Simulation summary

Calculations on a (010) slab of WMoIrAg [Pmm2, #25] (d<sub>slab</sub> = 11.2 Å) with r²SCAN yield a surface energy of 2.2 J/m².